DFT results

- amorphous multicomponent oxide with In, Ga and Zn cations in a mole ratio of 2:3:1, O atom (neighbours Ga at 1.81 Å (which has 3 O), Ga at 1.87 Å (4 O), In at 2.25 Å (5 O); 2.86 Å from the defect) at an O vacancy (charge +1; the missing O was bonded to 2 Ga and 1 Zn; nearest metals Ga at 1.8 Å, Ga at 1.8 Å, Zn at 2.7 Å, Ga at 3.5 Å and Zn at 3.5 Å): HSE06 on r2SCAN geometries (remark: a learned potential made the glass; this form is never the stable one in HSE06) spin-up minus spin-down s-electron count in the atomic PAW sphere 0.003 electrons, p-orbital spin population in the atom's PAW sphere 0.064 electrons
- COH adsorbed on the Si-terminated C54 TiSi2(111) surface: optB88-vdW//rev-vdW-DF2 (remark: the same calculation in rev-vdW-DF2 missed its lab check) formation energy relative to CH4(g), H2O(g) and H2(g) 2.25 eV
- XeF2 on fully dehydroxylated α-quartz SiO2(0001), closed by siloxane bridges, adsorbed without dissociation, 0.70/nm²: r2SCAN+rVV10 shortest non-bonded adsorbate Xe to surface O distance 3.35 Å, largest-magnitude change in Xe-F bond length on adsorption (signed) 0.006 Å
- 2H-tungsten diselenide (No. 194), Ba_W defect: DD-RSH-CAM lowest value of q among the stable charge states -2 e
- gas-phase ion-pair formation e⁻ + Se(SiMe3)Cl → SeCl⁻ + SiMe3⁺ + e⁻: CCSD(T)//ωB97X-D3(BJ) (remark: not checked against measurements) thermochemical threshold at 0 K 7.20 eV
- diffusion of the Si vacancy along the coincidence interface of tetragonal WSi2(110) with Ti-terminated TiN(111), 4:9 coincidence cell, rotation angle 0.2°, TiN strained by 1.2% and 0.4%: DFT-PBEsol (remark: the same calculation in r2SCAN missed its lab check; an idealized interface) migration barrier along [-111] 1.70 eV, migration barrier in the plane, perpendicular to [-111] 1.70 eV, lowest-direction migration energy relative to bulk 1.03 eV, migration barrier in the easiest direction minus the bulk's, plus the segregation energy 0.07 eV
- palladium silicide (No. 189), H hopping between interstitial positions: RPBE on rescaled r2SCAN geometries (remark: not checked against measurements) 3D migration energy barrier Em without zero-point correction 0.43 eV, activation energy for three-dimensional migration including r2SCAN zero-point energy 0.42 eV
- gas-phase dissociative ionization e⁻ + GeCl3(OEt) → GeCl2(OEt)⁺ + Cl + 2 e⁻: ωB97M-V//ωB97X-D3(BJ) (remark: not checked against measurements) thermochemical threshold at 0 K 11.79 eV
- gaseous CH2(SiCl3)2, name: bis(trichlorosilyl)methane: ωB97X-D3(BJ) Hirshfeld partial charge on each chlorine atom -0.08 e, Hirshfeld partial charge on each silicon atom 0.35 e, Hirshfeld partial charge on the CH2 unit -0.15 e
- Cu(100) with 1.0 Cl per nm² on its terrace, etch step *CuCl + *Cl → CuCl2(g) (the Cu is an adatom, and takes Cl from the terrace), 1.01 nm² cell: r2SCAN+rVV10 TS Bader partial charge on the reacting Cl atom -0.57 e
- low-density amorphous InGaZnO4 (4.75 g/cm³), In atom (neighbours O at 2.01, 2.06, 2.07 and 2.10 Å; nearest metal Zn at 3.25 Å; 4.76 Å from the defect) at an O vacancy (charge +1; the missing O was bonded to 2 In and 1 Ga; nearest metals Ga at 1.7 Å, In at 2.3 Å, In at 2.3 Å, Ga at 3.3 Å and Zn at 3.3 Å): DFT-r2SCAN (remark: a learned potential made the glass; this form is never the stable one in HSE06) spin-up minus spin-down s-electron count in the atomic PAW sphere 0.007 electrons, p-orbital spin population in the atom's PAW sphere 0.003 electrons, local d spin magnetization in the PAW sphere 0.001 electrons
- the gas-phase dissociative ionization e⁻ + Zn(NEtMe)2 → Zn(NEtMe)⁺ + NEtMe + 2 e⁻: PBE0-D3(BJ)//ωB97X-D3(BJ) (remark: not checked against measurements) thermochemical threshold at 0 K 9.94 eV
- gas-phase dissociative ionization e⁻ + ScCl2(SMe) → ScCl2⁺ + SMe + 2 e⁻: PBE0-D3(BJ)//ωB97X-D3(BJ) (remark: not checked against measurements) thermochemical threshold at 0 K 10.75 eV
- ligand redistribution ScBr3(g) + AlI3(g) → ScBr2I(g) + AlBrI2(g): collision-limit rate theory on ωB97M-V//ωB97X-D3(BJ) (remark: not checked against measurements; no saddle was found, and the real rate may be far lower; the pair may be trapped as a complex) upper limit to log10 of the reaction efficiency k/k_coll at 100 °C (high-pressure limit) -0.1, upper limit to log10 of the reaction efficiency k/k_coll at 200 °C (high-pressure limit) -0.1, upper limit to log10 of the reaction efficiency k/k_coll at 300 °C (high-pressure limit) -0.1, upper limit to log10 of the reaction efficiency k/k_coll at 400 °C (high-pressure limit) -0.1
- hexagonal gallium nitride, V_Ga-F_N, charge +1, spin 1, about Cs symmetry, nucleus: Ga with 4 N at 1.92 to 1.95 Å, 1.92 Å from the atom with the most spin, mean of 2 alike: DD-PBE0 on HSE06 geometries (remark: the ground state is unsure) ⁶⁹Ga nuclear quadrupole coupling eQV_zz/h -9.40 MHz, spin-up minus spin-down electron count in the atom's Voronoi cell -0.004 electrons
- the gas-phase dissociative ionization e⁻ + Te(CF3)2 → Te(CF3)⁺ + CF3 + 2 e⁻: r2SCAN-D4//ωB97X-D3(BJ) (remark: not checked against measurements) thermochemical threshold at 0 K 11.19 eV
- freestanding rutile-type TiO2 (P42/mnm) nanosheet with (110) faces and a thickness of 4 cation layers, +2% in-plane biaxial strain, unpassivated: r2SCAN+rVV10 (remark: not checked against measurements) bulk in-plane stress parallel to the 3.01 Å cell axis at the film's strain (negative if compressive) 11.43 GPa, bulk stress σyy at the same strain (y in-plane and perpendicular to the 3.01 Å cell edge, tension positive) 11.90 GPa, magnitude of σxy in the identically strained bulk (x along the 3.01 Å cell edge, y in-plane) 0.03 GPa, surface stress σs parallel to the 3.01 Å side of the cell (+ tensile, − compressive) 0.54 N/m, surface stress σs perpendicular to the 3.01 Å cell vector (negative if compressive) -0.65 N/m, absolute in-plane shear surface stress parallel to the 3.01 Å cell edge 0.01 N/m
- non-crystalline Ga-Zn oxide of metal composition Ga:Zn = 2:1, Ga atom (bonded to 4 O; 3.94 Å from the defect) at an O vacancy holding one H (charge +1; as H on metal; the missing O was bonded to 3 Ga; nearest metals Ga at 1.8 Å, Ga at 2.0 Å, Ga at 2.3 Å, Ga at 3.3 Å and Zn at 3.4 Å): HSE06 on r2SCAN geometries (remark: such values missed their lab check; a learned potential made the glass) C_Q (e²qQ/h) of ⁷¹Ga 12.2 MHz
- SiOₓ glass (x = 1.5, simulated as Si44O66), reaction Si-Si + HF → Si-F + H-Si of one molecule with one Si-Si bond, at one 2.34 Å bond picked as typical, with the attacked Si bonded to 2 O and 2 Si, and the leaving Si to 4 Si at angles of 96°, 97° and 104° to the bond: r2SCAN on r2SCAN+rVV10 geometries (remark: the same calculation in r2SCAN+rVV10 missed its lab check on reaction energies; the glass is a bond-switching model) reaction energy relative to the gas-phase molecule and the pristine glass (negative = exothermic) -0.71 eV
- a-SiC:H with 42 at.% H (modeled as Si40C44H60), one Ne atom: r2SCAN on r2SCAN+rVV10 geometries (remark: not checked against measurements; the glass is a bond-switching model) overall permeation barrier along the optimal minimum-energy path (MEP) through the glass, referenced to the isolated gas species (5-cell median) 0.96 eV, median diffusion activation energy ED (5 cells, maximum along the most favourable pathway through the glass, measured from the most stable site) 0.97 eV
- NH3* → NH2* + H* on Ru(0001) precovered with 5.9 NH/nm², cell cross-section 1.02 nm^2: harmonic transition-state theory on RPBE//rev-vdW-DF2 (remark: any barrier to entering the layer is left out) common logarithm of the reaction probability per surface collision from the gas phase at 300 °C, layer blocking not included -10.1
- gas-phase ion-pair formation e⁻ + Zr(OMe)4(OH2) → Zr(OMe)3(OH2)⁺ + OCH3⁻ + e⁻: ωB97M-V//ωB97X-D3(BJ) (remark: not checked against measurements) thermochemical threshold at 0 K 7.90 eV
- initially bare amorphous HfO2, after adsorbing 15.1 HF per nm², reaction HF(g) → HF(surface, split or whole), 1.20 nm² cell: rev-vdW-DF2//r2SCAN+rVV10 (remark: not checked against measurements; a rebuilt layer, which a real surface needn't reach; one patch of a glass that a learned potential made) mean ΔE_rxn from zero up to this coverage -1.23 eV, coverage-averaged reaction energy, 10.0 nm⁻² → this coverage -0.93 eV
- bimolecular gas-phase addition step SiH4 + OsO4 → OsH(O)3(SiH3O): transition-state theory with Eckart tunneling on r2SCAN-D4//ωB97X-D3(BJ) (remark: not checked against measurements; may be far slower at low pressure) log₁₀ of the rate coefficient in cm³ molecule⁻¹ s⁻¹ at 100 °C in the high-pressure limit -30.4, log₁₀ of the rate coefficient in cm³ molecule⁻¹ s⁻¹ at 200 °C in the high-pressure limit -26.6, log₁₀ of the rate coefficient in cm³ molecule⁻¹ s⁻¹ at 300 °C in the high-pressure limit -24.0, log₁₀ of the rate coefficient in cm³ molecule⁻¹ s⁻¹ at 400 °C in the high-pressure limit -22.2